Computed values

Crystal; Symmetry; Method; Result
tetragonal LuBiO4 (lutetium bismuth oxide); P4/nbm, No. 125; r2SCAN+rVV10; "density 9.93 g/cm3; formation energy with respect to competing phases -34 meV per atom; atomization energy per atom 5.35 eV atom⁻¹"
BaBe2As2; I4/mmm; r2SCAN; "density 5.11 g/cm3; formation energy with respect to competing phases -76 meV per atom; atomization energy per atom 3.85 eV atom⁻¹"
trigonal BaZnO2 (barium zinc oxide); P3121, No. 152; r2SCAN; "density 5.80 g/cm3; formation energy with respect to competing phases -11 meV per atom; atomization energy per atom 4.56 eV atom⁻¹"
cubic LaMn3Ti4O12 (lanthanum manganese titanium oxide); Im-3, No. 204; r2SCAN+U; "density 5.22 g/cm3; formation energy with respect to competing phases 31 meV per atom; D(EF) 0.14 per eV per atom"
hexagonal Ta2InC (tantalum indium carbide); P63/mmc, No. 194; r2SCAN; "density 12.67 g/cm3; formation energy with respect to competing phases 32 meV per atom; atomization energy per atom 6.97 eV atom⁻¹; D(EF) 0.34 per eV per atom"
tetragonal Ti-Co-Al compound Ti2Co9Al; P4/mmm, No. 123; r2SCAN; "density 7.84 g/cm3; formation energy with respect to competing phases 109 meV per atom; atomization energy per atom 4.79 eV atom⁻¹; D(EF) 0.54 per eV per atom"
rhombohedral HfP2S6; R3, No. 146; r2SCAN+rVV10; "density 3.43 g/cm3; formation energy with respect to competing phases -23 meV per atom; atomization energy per atom 4.37 eV atom⁻¹"
CaPd3Se4; Pm-3n; r2SCAN; "density 6.56 g/cm3; formation energy with respect to competing phases 63 meV per atom; atomization energy per atom 3.87 eV atom⁻¹; D(EF) 0.06 per eV per atom"
trigonal Ta3In2C2 (tantalum indium carbide); P-3m1, No. 164; r2SCAN; "density 12.14 g/cm3; atomization energy per atom 6.74 eV atom⁻¹; D(EF) 0.36 per eV per atom"
cubic perovskite MgAgF3; -; r2SCAN; "density 5.25 g/cm3; formation energy with respect to competing phases 15 meV per atom; atomization energy per atom 4.20 eV atom⁻¹"
tetragonal ZnGa2SnAs4 (zinc gallium tin arsenide); I-42m, No. 121; r2SCAN+rVV10; "density 5.46 g/cm3; formation energy with respect to competing phases 6 meV per atom; atomization energy per atom 3.27 eV atom⁻¹"
triclinic Zr3O3N2; P-1, No. 2; r2SCAN; "density 5.08 g/cm3; atomization energy per atom 7.27 eV atom⁻¹"
monoclinic Co-Rh-Pd compound Co3Rh2Pd4; Cm, No. 8; r2SCAN; "density 10.94 g/cm3; formation energy with respect to competing phases 59 meV per atom; atomization energy per atom 4.57 eV atom⁻¹; D(EF) 0.77 per eV per atom"
Ta28HgTe4Se4; P4mm; r2SCAN+rVV10; "density 13.15 g/cm3; formation energy with respect to competing phases 33 meV per atom; atomization energy per atom 7.12 eV atom⁻¹; D(EF) 0.63 per eV per atom"
hexagonal Na-Pd-Ag compound NaPd6Ag; P63/mmc, No. 194; r2SCAN; "density 10.32 g/cm3; formation energy with respect to competing phases 49 meV per atom; atomization energy per atom 3.60 eV atom⁻¹; D(EF) 0.97 per eV per atom"
triclinic TlGa5O6H6F12; P-1, No. 2; r2SCAN; "density 5.06 g/cm3; formation energy with respect to competing phases 16 meV per atom; atomization energy per atom 4.04 eV atom⁻¹"
hexagonal Pt-Ag-Sn compound Pt3AgSn4; P63/mmc, No. 194; r2SCAN; "density 11.58 g/cm3; formation energy with respect to competing phases 51 meV per atom; atomization energy per atom 4.54 eV atom⁻¹; D(EF) 0.35 per eV per atom"
RbSn2As2; R-3m; r2SCAN+rVV10; "density 5.40 g/cm3; formation energy with respect to competing phases 19 meV per atom; atomization energy per atom 3.14 eV atom⁻¹; D(EF) 0.35 per eV per atom"
Cs2Sn2Te3; I213; r2SCAN+rVV10; "density 3.90 g/cm3; formation energy with respect to competing phases 148 meV per atom; atomization energy per atom 2.93 eV atom⁻¹"
TiNb2WSe2; C2/m; r2SCAN; "density 8.84 g/cm3; formation energy with respect to competing phases 115 meV per atom; atomization energy per atom 5.74 eV atom⁻¹; D(EF) 0.53 per eV per atom"
orthorhombic ZrHf2CN2; Immm, No. 71; r2SCAN; "density 11.20 g/cm3; atomization energy per atom 7.62 eV atom⁻¹; D(EF) 0.266 per eV per atom"
monoclinic SnHgCu2Te2Se2; C2, No. 5; r2SCAN+rVV10; "density 6.63 g/cm3; formation energy with respect to competing phases 23 meV per atom; atomization energy per atom 3.09 eV atom⁻¹; D(EF) 0.01 per eV per atom"
tetragonal Cs5AgI4 (cesium silver iodide); P4/m, No. 83; r2SCAN+rVV10; "density 4.61 g/cm3; formation energy with respect to competing phases 36 meV per atom; atomization energy per atom 2.68 eV atom⁻¹"
orthorhombic TaO5As; Pnma, No. 62; r2SCAN; "density 5.05 g/cm3; formation energy with respect to competing phases -50 meV per atom; atomization energy per atom 5.79 eV atom⁻¹"
Rb5Sc4O8; Cmmm; r2SCAN+rVV10; "density 3.21 g/cm3; formation energy with respect to competing phases 111 meV per atom; atomization energy per atom 5.30 eV atom⁻¹; D(EF) 0.07 per eV per atom"
trigonal BaIr2O6 (barium iridium oxide); P-31m, No. 162; r2SCAN; "density 7.55 g/cm3; formation energy with respect to competing phases 21 meV per atom; atomization energy per atom 5.11 eV atom⁻¹; D(EF) 0.10 per eV per atom"
rhombohedral Ti-Co-Sn compound Ti7Co6Sn7; R3, No. 146; r2SCAN; "density 6.99 g/cm3; formation energy with respect to competing phases 98 meV per atom; atomization energy per atom 4.47 eV atom⁻¹"
trigonal Co-Ir-Zn compound Co8Ir15Zn9; P3m1, No. 156; r2SCAN; "density 15.35 g/cm3; formation energy with respect to competing phases 51 meV per atom; D(EF) 0.52 per eV per atom"
2H-barium nickel trioxide; P63/mmc, No. 194; r2SCAN+U; "density 6.13 g/cm3; formation energy with respect to competing phases -69 meV per atom"
hexagonal EuCuSb (europium copper antimonide); P63/mmc, No. 194; r2SCAN+rVV10; "density 7.74 g/cm3; formation energy with respect to competing phases -46 meV per atom; atomization energy per atom 3.95 eV atom⁻¹; D(EF) 0.29 per eV per atom"
rhombohedral TaHfB2C; R-3m, No. 166; r2SCAN; "density 12.60 g/cm3; atomization energy per atom 7.76 eV atom⁻¹; D(EF) 0.113 per eV per atom"
Na15W4O20; P-1; r2SCAN+U; "density 4.87 g/cm3; formation energy with respect to competing phases 42 meV per atom"